Relaxed structures from a DFT study of interstitial Ca at the Frank partial of interstitial type in Si (Fd-3m)

They can include metastable forms and reference structures, such as a clean host or a free molecule. Learned potentials proposed many of the starting structures, and made any amorphous part.

The defect in the dipole's cell (CaSi624, charge -2), relaxed in r2SCAN:
625
Lattice="20.0514 -20.3168 -0.0005 20.2121 20.3168 -0.0013 0 0 15.3992" pbc="T T T"
Si 25.345 -12.398 0.02
Si 18.623 -9.755 0.018
Si 14.088 -9.148 0.005
Si 20.873 -9.013 0.037
Si 14.12 -6.756 0.043
Si 25.555 6.77 0.036
Si 18.803 9.021 0.032
Si 25.591 9.161 -0.001
Si 21.054 9.765 0.011
Si 14.335 12.41 0.014
Si 25.355 -10.056 0.056
Si 27.641 -9.529 0.099
Si 27.625 -7.149 0.103
Si 20.896 -6.662 0.073
Si 29.907 -6.622 0.107
Si 23.173 -5.979 0.09
Si 16.351 -5.889 0.065
Si 29.858 -4.26 0.111
Si 23.195 -3.601 0.123
Si 16.369 -3.51 0.116
Si 25.469 -2.886 0.138
Si 11.801 -2.8 0.119
Si 18.641 -2.734 0.123
Si 21.024 2.746 0.12
Si 27.859 2.827 0.1
Si 23.3 3.521 0.109
Si 16.446 3.611 0.136
Si 23.323 5.9 0.06
Si 16.491 5.986 0.094
Si 9.771 6.566 0.131
Si 18.772 6.67 0.072
Si 12.037 7.145 0.118
Si 12.033 9.525 0.099
Si 14.317 10.063 0.055
Si 25.471 -0.466 0.245
Si 18.695 -0.364 0.184
Si 20.965 0.376 0.178
Si 14.161 2.901 0.166
Si 9.755 4.169 0.178
Si 14.175 0.483 0.279
Si 11.918 -0.288 0.424
Si 27.707 0.336 0.379
Si 8.309 -1.341 1.475
Si 31.361 1.332 1.538
Si 6.022 -1.139 1.6
Si 33.654 1.174 1.629
Ca 31.029 -2.154 1.704
Si 33.801 -1.084 1.674
Si 5.957 1.122 1.657
Si 3.848 1.955 1.741
Si 37.816 1.986 1.739
Si 22.102 18.344 1.731
Si 19.751 -19.145 1.754
Si 17.543 -15.989 1.841
Si 6.406 -4.779 1.837
Si 35.63 -4.246 1.845
Si 8.52 -3.638 1.841
Si 35.888 -1.951 1.75
Si 33.278 4.794 1.843
Si 19.949 15.212 1.846
Si 22.146 16.001 1.83
Si 19.957 19.16 1.751
Si 24.112 -16.06 1.871
Si 19.74 -15.204 1.857
Si 26.435 -13.251 1.945
Si 13.046 -13.194 1.872
Si 19.73 -12.873 1.9
Si 15.232 -12.22 1.892
Si 21.966 -12.153 1.92
Si 15.244 -9.86 1.927
Si 10.79 -9.564 1.892
Si 17.475 -9.013 1.947
Si 10.864 -7.193 1.886
Si 33.328 -4.71 1.869
Si 31.168 3.649 1.855
Si 6.358 4.74 1.899
Si 28.815 7.201 1.888
Si 22.204 9.024 1.94
Si 28.892 9.573 1.89
Si 24.435 9.874 1.92
Si 17.713 12.155 1.91
Si 24.451 12.233 1.882
Si 19.95 12.879 1.889
Si 26.636 13.209 1.864
Si 13.239 13.272 1.937
Si 28.733 -10.437 2.028
Si 21.981 -9.821 1.96
Si 24.256 -9.208 1.985
Si 30.995 -7.501 2.039
Si 24.261 -6.852 2.013
Si 17.498 -6.65 1.987
Si 26.536 -6.251 2.038
Si 12.967 -6.011 1.971
Si 19.759 -5.882 2.003
Si 12.969 -3.581 2.034
Si 19.79 -3.519 2.044
Si 15.22 -2.723 2.049
Si 24.452 2.735 2.041
Si 19.876 3.529 2.042
Si 26.704 3.596 2.027
Si 19.914 5.893 2
Si 26.708 6.025 1.965
Si 13.104 6.209 2.046
Si 22.176 6.661 1.981
Si 15.384 6.831 2.017
Si 8.688 7.501 2.041
Si 15.409 9.195 1.979
Si 17.686 9.819 1.953
Si 10.951 10.439 2.03
Si 26.429 -3.867 2.086
Si 22.071 -2.79 2.06
Si 22.102 -0.415 2.108
Si 17.563 0.428 2.119
Si 17.59 2.803 2.063
Si 10.789 3.159 2.137
Si 13.067 3.805 2.083
Si 28.657 -3.302 2.174
Si 15.302 -0.331 2.176
Si 24.363 0.342 2.158
Si 28.713 -0.676 2.385
Si 10.88 0.724 2.425
Si 8.832 -0.068 3.336
Si 5.048 -1.936 3.546
Si 30.814 0.129 3.467
Si 2.895 -1.163 3.647
Si 7.157 1.595 3.577
Si 34.665 1.954 3.565
Si 20.764 -18.341 3.684
Si 32.665 -1.489 3.722
Si 36.873 -1.132 3.674
Si 2.85 1.152 3.665
Si 36.817 1.182 3.657
Si 18.953 18.354 3.684
Si 20.822 -15.997 3.778
Si 23.041 -15.261 3.799
Si 16.447 -15.218 3.772
Si 16.402 -12.895 3.813
Si 23.067 -12.947 3.842
Si 18.619 -12.096 3.829
Si 11.937 -10.222 3.818
Si 9.714 -6.54 3.801
Si 5.201 -4.226 3.753
Si 9.745 -4.154 3.788
Si 32.258 -3.833 3.83
Si 7.442 3.881 3.82
Si 29.94 4.165 3.801
Si 34.487 4.245 3.76
Si 29.968 6.552 3.804
Si 32.088 7.733 3.8
Si 25.592 9.16 3.848
Si 27.745 10.233 3.815
Si 21.064 12.107 3.819
Si 27.807 12.596 3.793
Si 23.281 12.909 3.803
Si 16.619 12.958 3.831
Si 23.243 15.232 3.761
Si 16.646 15.272 3.781
Si 18.867 16.01 3.764
Si 25.35 -12.392 3.872
Si 25.364 -10.048 3.908
Si 18.623 -9.754 3.869
Si 14.088 -9.146 3.855
Si 20.874 -9.012 3.889
Si 14.12 -6.755 3.892
Si 20.898 -6.661 3.926
Si 23.176 -5.978 3.945
Si 16.351 -5.888 3.916
Si 23.324 5.899 3.909
Si 16.491 5.986 3.944
Si 18.772 6.67 3.921
Si 25.556 6.769 3.886
Si 18.803 9.021 3.881
Si 21.055 9.765 3.861
Si 14.315 10.063 3.899
Si 14.335 12.41 3.858
Si 27.652 -9.513 3.951
Si 27.642 -7.128 3.964
Si 29.918 -6.559 3.978
Si 29.896 -4.161 4.026
Si 23.193 -3.6 3.993
Si 16.37 -3.509 3.966
Si 25.466 -2.887 4.041
Si 11.801 -2.8 3.969
Si 18.643 -2.734 3.975
Si 18.699 -0.363 4.035
Si 20.97 0.376 4.03
Si 21.026 2.746 3.97
Si 27.872 2.829 3.968
Si 14.161 2.9 4.016
Si 23.301 3.52 3.96
Si 16.446 3.61 3.986
Si 9.755 4.169 4.027
Si 9.77 6.565 3.98
Si 12.036 7.144 3.968
Si 12.031 9.524 3.951
Si 25.492 -0.465 4.107
Si 14.174 0.483 4.129
Si 11.918 -0.288 4.274
Si 27.752 0.33 4.276
Si 8.311 -1.341 5.323
Si 6.025 -1.139 5.448
Si 31.439 1.396 5.404
Si 5.957 1.122 5.507
Si 33.718 1.197 5.497
Si 19.754 -19.144 5.606
Si 35.901 -1.952 5.606
Si 33.824 -1.06 5.642
Si 3.849 1.955 5.591
Si 37.82 1.989 5.595
Si 22.105 18.345 5.583
Si 19.96 19.16 5.606
Si 24.113 -16.06 5.72
Si 17.546 -15.984 5.692
Si 19.744 -15.198 5.707
Si 13.051 -13.186 5.723
Si 19.736 -12.866 5.75
Si 15.236 -12.215 5.742
Si 10.79 -9.563 5.742
Si 10.864 -7.192 5.736
Si 6.407 -4.78 5.686
Si 33.328 -4.73 5.747
Si 35.627 -4.246 5.705
Si 8.521 -3.638 5.689
Si 31.173 3.686 5.713
Si 6.358 4.74 5.749
Si 33.289 4.806 5.698
Si 28.815 7.205 5.738
Si 28.891 9.576 5.739
Si 24.451 12.232 5.731
Si 19.949 12.879 5.739
Si 26.637 13.208 5.713
Si 19.946 15.211 5.694
Si 22.144 16.001 5.679
Si 26.436 -13.251 5.796
Si 21.974 -12.143 5.77
Si 15.245 -9.856 5.777
Si 21.994 -9.807 5.81
Si 24.272 -9.183 5.835
Si 17.476 -9.011 5.798
Si 17.498 -6.649 5.837
Si 12.967 -6.011 5.821
Si 19.914 5.893 5.849
Si 26.707 6.029 5.817
Si 22.177 6.661 5.83
Si 22.205 9.024 5.789
Si 15.407 9.197 5.826
Si 17.685 9.819 5.802
Si 24.436 9.873 5.77
Si 17.712 12.155 5.76
Si 13.243 13.257 5.782
Si 28.734 -10.439 5.878
Si 30.995 -7.5 5.888
Si 24.292 -6.821 5.865
Si 26.572 -6.2 5.89
Si 19.759 -5.881 5.855
Si 26.6 -3.798 5.935
Si 12.969 -3.581 5.884
Si 19.785 -3.518 5.899
Si 22.065 -2.791 5.921
Si 15.22 -2.724 5.899
Si 24.452 2.735 5.893
Si 17.59 2.803 5.912
Si 19.876 3.529 5.892
Si 26.703 3.602 5.883
Si 13.066 3.805 5.932
Si 13.103 6.209 5.895
Si 15.382 6.832 5.864
Si 8.689 7.501 5.89
Si 10.951 10.441 5.881
Si 28.873 -3.138 5.985
Si 22.107 -0.416 5.963
Si 15.302 -0.331 6.025
Si 24.37 0.342 6.014
Si 17.564 0.428 5.968
Si 10.788 3.159 5.986
Si 28.822 -0.699 6.25
Si 10.879 0.724 6.275
Si 8.831 -0.068 7.187
Si 30.853 0.091 7.218
Si 5.054 -1.936 7.395
Si 7.156 1.594 7.427
Si 34.684 1.977 7.442
Si 20.767 -18.34 7.535
Si 32.518 -1.578 7.466
Si 2.902 -1.162 7.496
Si 36.878 -1.136 7.533
Si 2.852 1.152 7.516
Si 36.827 1.18 7.516
Si 18.958 18.353 7.539
Si 20.823 -15.996 7.627
Si 23.041 -15.26 7.648
Si 16.454 -15.209 7.624
Si 5.203 -4.227 7.601
Si 9.744 -4.154 7.637
Si 34.493 4.263 7.619
Si 32.086 7.735 7.65
Si 27.806 12.596 7.644
Si 23.245 15.232 7.608
Si 16.649 15.271 7.635
Si 18.87 16.009 7.615
Si 16.408 -12.888 7.664
Si 23.068 -12.946 7.692
Si 25.349 -12.391 7.72
Si 18.624 -12.09 7.679
Si 11.936 -10.22 7.669
Si 18.628 -9.75 7.719
Si 14.088 -9.146 7.705
Si 20.879 -9.007 7.738
Si 14.119 -6.755 7.743
Si 9.714 -6.54 7.651
Si 32.231 -3.868 7.657
Si 7.442 3.88 7.67
Si 29.932 4.175 7.654
Si 29.964 6.558 7.657
Si 25.555 6.771 7.738
Si 18.803 9.021 7.729
Si 25.591 9.162 7.699
Si 21.055 9.764 7.709
Si 14.316 10.06 7.749
Si 27.746 10.233 7.666
Si 21.065 12.106 7.667
Si 14.335 12.405 7.71
Si 23.282 12.909 7.651
Si 16.619 12.956 7.682
Si 25.363 -10.048 7.757
Si 27.648 -9.516 7.799
Si 27.64 -7.134 7.811
Si 20.904 -6.657 7.775
Si 29.906 -6.553 7.82
Si 23.183 -5.972 7.794
Si 16.35 -5.888 7.766
Si 23.221 -3.597 7.835
Si 16.367 -3.509 7.818
Si 11.8 -2.801 7.818
Si 18.639 -2.733 7.827
Si 21.025 2.747 7.821
Si 27.877 2.814 7.813
Si 23.301 3.521 7.811
Si 16.445 3.61 7.834
Si 23.324 5.9 7.76
Si 16.491 5.986 7.792
Si 9.771 6.564 7.83
Si 18.771 6.67 7.77
Si 12.037 7.143 7.818
Si 12.031 9.523 7.799
Si 29.914 -4.157 7.865
Si 25.505 -2.887 7.864
Si 18.698 -0.363 7.885
Si 20.969 0.377 7.881
Si 14.161 2.899 7.865
Si 9.755 4.168 7.877
Si 25.503 -0.47 7.963
Si 14.173 0.482 7.977
Si 11.917 -0.289 8.123
Si 27.764 0.301 8.107
Si 8.31 -1.341 9.175
Si 31.388 1.361 9.203
Si 6.024 -1.14 9.3
Si 33.674 1.161 9.318
Si 35.852 -1.945 9.441
Si 33.745 -1.101 9.369
Si 5.957 1.122 9.358
Si 3.848 1.955 9.442
Si 37.828 1.99 9.448
Si 22.116 18.343 9.431
Si 19.76 -19.144 9.459
Si 17.549 -15.984 9.542
Si 6.407 -4.78 9.536
Si 8.521 -3.638 9.54
Si 33.276 4.803 9.548
Si 19.954 15.209 9.541
Si 22.15 16 9.527
Si 19.975 19.161 9.451
Si 24.112 -16.06 9.57
Si 19.746 -15.197 9.558
Si 26.435 -13.251 9.644
Si 13.045 -13.188 9.573
Si 19.738 -12.865 9.6
Si 15.233 -12.217 9.592
Si 21.975 -12.142 9.62
Si 15.244 -9.858 9.627
Si 10.79 -9.564 9.593
Si 17.476 -9.011 9.647
Si 10.863 -7.192 9.587
Si 33.33 -4.732 9.574
Si 35.627 -4.245 9.555
Si 31.165 3.658 9.552
Si 6.358 4.74 9.599
Si 28.814 7.205 9.593
Si 22.204 9.025 9.639
Si 28.891 9.576 9.593
Si 24.435 9.876 9.619
Si 17.715 12.152 9.608
Si 24.45 12.235 9.581
Si 19.952 12.877 9.589
Si 26.636 13.209 9.564
Si 13.244 13.259 9.632
Si 28.733 -10.438 9.726
Si 21.995 -9.806 9.66
Si 24.273 -9.182 9.683
Si 30.991 -7.493 9.728
Si 24.293 -6.819 9.715
Si 17.498 -6.649 9.686
Si 26.574 -6.199 9.737
Si 12.966 -6.011 9.671
Si 19.76 -5.881 9.703
Si 12.966 -3.581 9.734
Si 19.792 -3.518 9.745
Si 15.217 -2.723 9.749
Si 24.453 2.735 9.742
Si 19.874 3.531 9.741
Si 26.707 3.594 9.728
Si 19.913 5.894 9.698
Si 26.709 6.025 9.666
Si 13.104 6.205 9.743
Si 22.175 6.662 9.68
Si 15.384 6.829 9.714
Si 8.688 7.5 9.739
Si 15.409 9.192 9.674
Si 17.687 9.816 9.651
Si 10.949 10.445 9.725
Si 26.606 -3.795 9.777
Si 28.885 -3.146 9.828
Si 22.077 -2.791 9.76
Si 22.107 -0.415 9.811
Si 17.559 0.429 9.816
Si 17.588 2.805 9.762
Si 10.789 3.158 9.836
Si 13.067 3.802 9.781
Si 15.299 -0.331 9.875
Si 24.371 0.342 9.861
Si 28.798 -0.706 10.118
Si 10.88 0.723 10.125
Si 8.832 -0.068 11.037
Si 30.843 0.08 11.056
Si 5.053 -1.936 11.248
Si 32.518 -1.584 11.261
Si 7.157 1.593 11.277
Si 34.654 1.961 11.257
Si 20.767 -18.341 11.389
Si 2.9 -1.163 11.35
Si 36.878 -1.137 11.35
Si 2.852 1.151 11.368
Si 36.807 1.178 11.355
Si 18.958 18.352 11.371
Si 20.823 -15.997 11.478
Si 23.041 -15.261 11.498
Si 16.448 -15.215 11.471
Si 16.404 -12.893 11.512
Si 23.067 -12.947 11.542
Si 18.621 -12.094 11.528
Si 11.936 -10.222 11.52
Si 9.713 -6.54 11.502
Si 5.203 -4.227 11.452
Si 9.744 -4.154 11.488
Si 32.232 -3.871 11.487
Si 7.442 3.88 11.519
Si 29.936 4.159 11.5
Si 34.488 4.25 11.459
Si 29.967 6.548 11.507
Si 32.085 7.733 11.501
Si 25.59 9.163 11.546
Si 27.745 10.235 11.517
Si 21.065 12.106 11.519
Si 27.806 12.597 11.495
Si 23.282 12.909 11.503
Si 16.621 12.954 11.528
Si 23.245 15.232 11.459
Si 16.663 15.267 11.473
Si 18.879 16.009 11.461
Si 25.348 -12.393 11.57
Si 25.361 -10.049 11.606
Si 18.626 -9.753 11.568
Si 27.647 -9.519 11.648
Si 14.088 -9.147 11.555
Si 20.877 -9.01 11.587
Si 14.119 -6.756 11.592
Si 20.901 -6.659 11.624
Si 23.179 -5.973 11.641
Si 16.349 -5.888 11.614
Si 23.322 5.901 11.609
Si 16.491 5.987 11.644
Si 18.771 6.67 11.621
Si 25.553 6.774 11.583
Si 18.803 9.021 11.58
Si 12.034 9.519 11.641
Si 21.054 9.765 11.561
Si 14.319 10.053 11.598
Si 14.339 12.395 11.551
Si 27.639 -7.138 11.657
Si 29.904 -6.557 11.667
Si 29.918 -4.165 11.711
Si 23.217 -3.598 11.681
Si 16.367 -3.51 11.665
Si 25.5 -2.888 11.706
Si 11.8 -2.801 11.669
Si 18.638 -2.734 11.671
Si 18.693 -0.363 11.731
Si 20.962 0.377 11.724
Si 21.023 2.747 11.669
Si 27.872 2.813 11.664
Si 14.161 2.9 11.716
Si 23.298 3.522 11.658
Si 16.445 3.611 11.685
Si 9.754 4.167 11.727
Si 9.77 6.564 11.679
Si 12.036 7.14 11.663
Si 25.493 -0.471 11.812
Si 14.174 0.483 11.828
Si 11.917 -0.288 11.974
Si 27.747 0.305 11.97
Si 8.312 -1.341 13.025
Si 33.813 -1.084 13.112
Si 31.379 1.335 13.057
Si 6.026 -1.14 13.151
Si 5.96 1.122 13.208
Si 33.671 1.175 13.161
Si 19.745 -19.145 13.306
Si 35.897 -1.952 13.276
Si 3.851 1.954 13.292
Si 37.808 1.986 13.292
Si 22.101 18.344 13.282
Si 19.955 19.159 13.299
Si 24.112 -16.061 13.42
Si 17.544 -15.987 13.39
Si 19.742 -15.2 13.407
Si 13.044 -13.198 13.422
Si 19.734 -12.868 13.449
Si 15.23 -12.222 13.441
Si 10.79 -9.563 13.443
Si 10.864 -7.192 13.437
Si 6.406 -4.78 13.388
Si 33.363 -4.755 13.37
Si 35.652 -4.249 13.395
Si 8.52 -3.638 13.39
Si 31.163 3.641 13.405
Si 6.358 4.739 13.448
Si 33.276 4.789 13.393
Si 28.815 7.201 13.439
Si 28.892 9.574 13.441
Si 24.451 12.233 13.432
Si 19.95 12.879 13.439
Si 26.636 13.209 13.415
Si 19.953 15.211 13.393
Si 22.148 16.001 13.378
Si 26.435 -13.253 13.493
Si 21.971 -12.145 13.469
Si 15.243 -9.862 13.476
Si 21.991 -9.81 13.509
Si 24.268 -9.188 13.532
Si 17.474 -9.014 13.496
Si 17.496 -6.651 13.535
Si 12.967 -6.011 13.521
Si 19.913 5.893 13.549
Si 26.704 6.031 13.511
Si 22.176 6.661 13.53
Si 22.204 9.024 13.489
Si 15.408 9.197 13.529
Si 17.687 9.818 13.503
Si 24.436 9.874 13.469
Si 17.713 12.153 13.459
Si 13.248 13.24 13.476
Si 28.732 -10.442 13.575
Si 30.995 -7.515 13.562
Si 24.285 -6.825 13.562
Si 26.565 -6.207 13.582
Si 19.757 -5.883 13.551
Si 26.587 -3.805 13.621
Si 12.968 -3.581 13.584
Si 19.784 -3.52 13.59
Si 22.064 -2.792 13.602
Si 15.22 -2.724 13.598
Si 24.448 2.735 13.589
Si 17.589 2.804 13.612
Si 19.875 3.53 13.591
Si 26.698 3.606 13.57
Si 13.067 3.806 13.632
Si 13.104 6.211 13.594
Si 15.383 6.833 13.567
Si 8.688 7.498 13.589
Si 10.954 10.428 13.571
Si 28.864 -3.159 13.664
Si 22.092 -0.417 13.654
Si 15.301 -0.331 13.725
Si 24.35 0.341 13.7
Si 17.561 0.428 13.667
Si 10.789 3.16 13.686
Si 28.808 -0.711 13.967
Si 10.88 0.724 13.975
Si 8.833 -0.068 14.888
Si 30.873 0.038 14.92
Si 32.69 -1.596 15.029
Si 5.049 -1.936 15.096
Si 7.159 1.595 15.128
Si 34.641 1.951 15.118
Si 20.763 -18.343 15.232
Si 2.895 -1.163 15.197
Si 36.86 -1.135 15.214
Si 2.849 1.152 15.215
Si 36.798 1.179 15.208
Si 18.944 18.355 15.229
Si 20.82 -16 15.327
Si 23.038 -15.264 15.347
Si 16.446 -15.22 15.321
Si 5.201 -4.226 15.303
Si 9.744 -4.154 15.338
Si 32.252 -3.936 15.267
Si 29.935 4.156 15.349
Si 34.485 4.244 15.309
Si 32.085 7.73 15.349
Si 27.806 12.596 15.344
Si 23.243 15.232 15.31
Si 16.659 15.269 15.33
Si 18.876 16.011 15.313
Si 23.064 -12.951 15.391
Si 16.401 -12.897 15.362
Si 18.618 -12.097 15.378
Si 11.936 -10.224 15.368
Si 9.714 -6.54 15.352
Si 7.442 3.882 15.37
Si 29.968 6.545 15.355
Si 27.745 10.233 15.365
Si 21.064 12.107 15.368
Si 23.281 12.909 15.352
Si 16.619 12.956 15.38
